Computed values

## W in Im-3m, #229, fluorine interstitial
LAK + defect scattering theory results
remark: spin-orbit coupling would change it
residual resistivity in the dilute limit: 10.3 μΩ cm per at.%

## amorphous In-Ga-Zn oxide (In:Ga:Zn = 3:1:1), H atom (neighbours In at 1.80 Å (which has 5 O), In at 2.17 Å (5 O); nearest O at 2.46 and 2.72 Å) at interstitial H (charge -1; as H on metal; nearest metals In at 1.8 Å, In at 2.2 Å, Ga at 2.9 Å, In at 3.0 Å and Zn at 3.7 Å)
r²SCAN results
remark: such values missed their lab check, which had only other elements; a learned potential made the glass; usually not the lowest form at this charge; includes a lasting rearrangement of the glass
quadrupole coupling C_Q of ²H: 0.043 MHz
field-gradient asymmetry η: 0.37

## bare, unpassivated NiSi(010) (space group No. 62, Pnma setting, b shortest), C atom (in C4H10AlO; bonded to H, O and 2 C) of reacted AlMe2(OiPr) (split into C4H10AlO (on Ni and Si) and CH3 (on Si)), coverage 0.44 per nm²
PBEsol ΔSCF on r2SCAN+rVV10 geometries results
remark: not checked against measurements; the thin slab distorts; the surface is metastable, as it has a lower form; other products may be lower
core-level C 1s binding-energy shift (relative to C bonded to H, O and 2 C in gaseous AlMe2(OiPr), after adding the adsorbate-free surface's work function): -0.42 eV

## YGa6 in P4/nbm, #125, r2SCAN structure
PBEsol + Boltzmann transport with a constant mean free path results
remark: the same calculation in r2SCAN missed its lab check; so anisotropic that a polycrystal's value can lie far from the mean
apparent carrier density from the size of the mean Hall coefficient at 295 K: 2.55 ×10²² cm⁻³
Hall mobility at 295 K per nm of mean free path: 0.988 cm²/(V s)